ceria (CeO2) (Fm-3m), manganese substituting for cerium
functional: HSE06
remark: less sure for a partly filled d or f shell; r2SCAN misplaces the host's 4f levels; a charge may not be stable; the host's gap may be too narrow; this method missed its lab check
triple donor level (3+/2+) above E_v: 0.24 eV
triple donor level (3+/2+) below E_c: 3.39 eV

α-cristobalite SiO2(101) with 4.9 single silanols per nm², reaction O-TaCl2(OH)2* + H2O → O-TaCl(OH)3* + HCl (co-reactant's ligand exchange; following O-H* + TaCl5 → O-TaCl4* + HCl and then O-TaCl4* + H2O → O-TaCl3(OH)* + HCl and then O-TaCl3(OH)* + H2O → O-TaCl2(OH)2* + HCl; the grafted Ta is bonded to one O and one OH of the surface), 1.63 nm² cell
functional: r²SCAN+rVV10
remark: not checked against measurements
adsorption energy prior to reaction (negative values indicate binding): -0.88 eV
final-state energy with the by-product desorbed, referenced to the isolated reactants: 0.60 eV
reaction energy ΔE at the best site sampled, with reactants and products at infinite separation: 0.12 eV
pre-desorption reaction energy E_rxn (vs. separated reactants): 0.03 eV
desorption energy E_des of the gaseous product: 0.57 eV

TiSi (titanium silicide) (Pnma), Ti randomly substituted for Si, defect concentration 12% on the Si sublattice, 6.2 per 100 sites overall, FM starting configuration
functional: PBEsol
remark: relaxed without spin
rms displacement u_rms of atoms from their lattice sites: 0.15 Å
maximum principal strain of any cell against the equal-volume ideal crystal, uncertainty up to 2 percentage points: 2.9 %

V_O complex with 2 N replacing 2 neighboring O, near the a-HfO2/a-In2O3 interface, 0.6 Å from interface 1 on the amorphous In2O3 side
functional: HSE06
remark: one site in one model; this method missed its lab check
Fermi contact coupling of 14N at the atom carrying the most spin, charge state +5: 42.2 MHz